Calculations on a Rh dopant on a Hf site (Rh_Hf) in ordered Hf0.5Zr0.5O2 [Cmmm] with r²SCAN (remark: the spin is unsure) yield a number of unpaired electrons (q = +2) of 3, a number of unpaired electrons (q = +1) of 2, a number of unpaired electrons (q = 0) of 1, a number of unpaired electrons (q = -1) of 0.0, a number of unpaired electrons (q = -2) of 1 and a number of unpaired electrons (q = -3) of 2. With r2SCAN on r2SCAN+rVV10 geometries, we obtain for a surface Co atom (bonded to 9 Co, and to Cl of the adsorbate; 0.1 Å above the adsorbate-free surface's top heavy atom; one of 6 alike) beside the adsorbed product of the step TiCl3* → TiCl2* + Cl* (earlier: TiCl4 dissociates at its bond to Cl) on Co(0001) (clean surface) (coverage 1.19 per nm²) (remark: the product may have lower forms) a Co Bader charge (ground state) of 0.13 e, a Bader charge on Co in the core-hole state, including the charge of the hole of 0.00 e, a ground-state spin moment on the cobalt atom of 1.86 Bohr magnetons, a local spin moment of Co in the presence of the core hole of 0.51 Bohr magnetons and a difference between the highest and lowest initial-state Co 2p3/2 shifts of like atoms of 0.05 eV.